Cd4SSe2Te (space group P3m1); DFT-r2SCAN; ΔHf: -0.7 eV/atom
MgCd₂SnS₄ (space group No. 156); DFT-PBEsol; ΔHf: -0.7 eV/atom
Janus SnSSe (space group P3m1); PET-MAD-S 1.6+D3(BJ) (machine-learned potential); ΔHf: -0.5 eV/atom
FeSb3 (space group Im-3); PET-OMat-S (machine-learned potential); ΔHf: 0.0 eV/atom
MnFeSb (space group No. 129); DFT-PBEsol; ΔHf: 0.1 eV/atom
Ag₂PdGeO₄ (space group No. 119); AM05; ΔHf: -0.5 eV/atom
In₃NPAs (space group No. 156); PET-OMAD-S (machine-learned potential); ΔHf: 0.0 eV/atom
Ba₂SrTi₃O₉ (space group No. 65); DFT-PBEsol; ΔHf: -3.3 eV/atom
Ge₂ScGaTe₅ (space group No. 156); DFT (LDA); ΔHf: -0.4 eV/atom
Cd₃Ga₅ (space group No. 25); DFT-r2SCAN (remark: doubtful: it includes the strain energy of another functional's geometry); ΔHf: 0.1 eV/atom
CdZnS₂ (space group No. 160); DFT-PBE; ΔHf: -0.7 eV/atom
Ba3ZrNbSnO9 (space group Amm2); SevenNet-l3i5 (machine-learned potential); ΔHf: -2.7 eV/atom
AgNiCu₂Al₄ (space group No. 47); DFT-PBE (remark: doubtful: it includes the strain energy of another functional's geometry); ΔHf: -0.2 eV/atom
GaAl3O6 (space group R3); MACE-MPA-0 (machine-learned potential); ΔHf: -2.9 eV/atom
ZrNb3O8 (space group Pmmm); DFT (LDA) (remark: doubtful: it includes the strain energy of another functional's geometry); ΔHf: -3.1 eV/atom
Mg3S2Se (space group P3m1); DFT-r2SCAN; ΔHf: -1.6 eV/atom
In₄P₂BiSb (space group No. 8); DFT-PBE; ΔHf: -0.1 eV/atom
Th₂AlH₄ (space group No. 140); MACE-MPA-0 (machine-learned potential); ΔHf: -0.5 eV/atom
Ge2ZrNbO6 (space group Amm2); DFT-r2SCAN; ΔHf: -2.2 eV/atom
LiGaSe2 (space group Ama2); revPBE (remark: doubtful: it includes the strain energy of another functional's geometry); ΔHf: -0.9 eV/atom
Au3In2Bi (space group C2/m); PET-OMAD-S (machine-learned potential); ΔHf: 0.0 eV/atom
Ga₂TeSe (space group No. 187); rVV10; ΔHf: -0.4 eV/atom
CdCoO2 (space group P-4m2); DFT-PBEsol (remark: not the ground state); ΔHf: -0.8 eV/atom
Sc₄In₃N₇ (space group No. 166), R3̄m chemical order, 43% hetero-pairs; DFT-r2SCAN (remark: doubtful: it includes the strain energy of another functional's geometry); ΔHf: -1.2 eV/atom
HfZr₂O₆ (space group No. 164); DFT-PBE; ΔHf: -3.4 eV/atom
RuCu (space group No. 123); DFT-PBE; ΔHf: 0.4 eV/atom
L10 NiCu (space group No. 123); RPBE (remark: doubtful: it includes the strain energy of another functional's geometry); ΔHf: 0.1 eV/atom
Mo4CP2 (space group P-62m); BLYP (remark: doubtful: it includes the strain energy of another functional's geometry); ΔHf: -0.3 eV/atom
SnGe₇Pb₄ (space group No. 8); DFT-PBE; ΔHf: 0.2 eV/atom
In₂Al₃PAs₄ (space group No. 8); DFT (LDA) (remark: doubtful: it includes the strain energy of another functional's geometry); ΔHf: -0.4 eV/atom
TiVGe₂Si₂ (space group No. 22); DFT-PBEsol; ΔHf: -0.5 eV/atom
HfZr2CN2 (space group P3m1); DFT-r2SCAN; ΔHf: -1.7 eV/atom